Simulation summary

Task: estimate the PBE0-D3(BJ) on r2SCAN+rVV10 geometries result for the reaction Si-O + H2O → Si-OH + H-O of one molecule with one Si-O bond in amorphous SiO2 of ordinary density, built by bond switching (at one 1.63 Å bond picked for a low transition state, with the attacked Si bonded to 4 O, and the leaving O to 2 Si at an angle of 130° to the bond) (remark: barely checked against measurements; the glass is a bond-switching model; probably about 0.2 eV too low, to judge by coupled cluster on molecules).
Answer: energy of the transition state with respect to the separated reactants (free molecule and glass) 0.44 eV and barrier to reaction from the molecule's energetically most favourable state beside the bond 0.66 eV